First-principles data

| Compound | Space group | Method | Remark | Energy of formation [eV per atom] |
|---|---|---|---|---|
| intermetallic Co2AgCu2 | C2/m, #12 | PBEsol | - | 0.27 |
| Ru3PtO8 | Cmmm | LDA | doubtful: it includes the strain energy of another functional's geometry | -1.29 |